First-principles data

HSE06 predicts that Sc2ZnAl (P4/mmm) has a mean atomic volume of 19.0 Å³ per atom. HSE06 predicts that ZrHfB₂ (Amm2, no. 38) has a mean atomic volume of 13.2 Å³ per atom. PET-MAD-S 1.6 (machine-learned potential) predicts that Rb₂H₂S (C2/c, no. 15) has a mean atomic volume of 24.0 Å³ per atom. MACE-MPA-0 (machine-learned potential) gives Pb₅SSeTe₃ (R3m, no. 160) (remark: doubtful: it relaxed to a cell whose proportions differ from the given one's by over 8%) a mean atomic volume of 42.7 Å³ per atom. r²SCAN predicts that RuCr₄ (I4/m, no. 87) has a mean atomic volume of 11.8 Å³ per atom. HSE06 gives AuGeAs2 (C2/m) (+0.75% biaxial strain in the (010) plane) a mean atomic volume of 20.3 Å³ per atom. r²SCAN+SOC gives Au₄PdY (F4̄3m, no. 216) a mean atomic volume of 18.9 Å³ per atom. SCAN predicts that Ti2CSi (P63/mmc) has a mean atomic volume of 12.8 Å³ per atom.